DFT results

unsupported 6-cation-layer (010) slab cleaved from ferroelectric o-ZrO2 (Pca21), polar axis along c, 2×1 supercell, clean surfaces, 2 Al substituting for Zr in the second cation layer, 1 O vacancy, both per 54 Å² supercell by LDA on r²SCAN+rVV10 geometries (remark: not checked against measurements) -> energy to dissolve Al from α-alumina, with the displaced host cations forming monoclinic ZrO2 0.725 eV per Al, change in vacuum-level offset upon doping (face nearer the dopants minus far face) -0.42 eV